We ran HSE on La2SnTe (I41/amd) (temperature: 300, grain: 20) (remark: without scattering by electrons; metallic, and in good metals electrons carry most of the heat; the lattice part leaves out scattering by electrons, so may be too high) and found that its lattice thermal conductivity in its best direction at 300 K by the Boltzmann equation in HSE06 is 20.04 W/(m K), its mean lattice thermal conductivity with one isotope of each element at 300 K by the Boltzmann equation in HSE06 is 19.01 W/(m K), its lattice thermal conductivity along a at 300 K by the Boltzmann equation in HSE06 is 20.04 W/(m K), its lattice thermal conductivity along b at 300 K by the Boltzmann equation in HSE06 is 20.04 W/(m K) and its lattice thermal conductivity along c at 300 K by the Boltzmann equation in HSE06 is 14.67 W/(m K). When the zinc indium telluride Zn3In2Te6 (Cm) (temperature: 300) is calculated with HSE, the lattice thermal conductivity in its best direction at 300 K by the Boltzmann equation in HSE06 is 3.69 W/(m K), the mean lattice thermal conductivity with one isotope of each element at 300 K by the Boltzmann equation in HSE06 is 3.53 W/(m K), the share of the heat-carrying phonons' scattering that is by four-phonon collisions at 300 K by the Boltzmann equation in HSE06 is 9.9 %, the free path beyond which half of the heat is carried at 300 K by the Boltzmann equation in HSE06 is 91.5 nm, the lattice thermal conductivity along a at 300 K by the Boltzmann equation in HSE06 is 3.69 W/(m K) and the lattice thermal conductivity along b at 300 K by the Boltzmann equation in HSE06 is 3.12 W/(m K).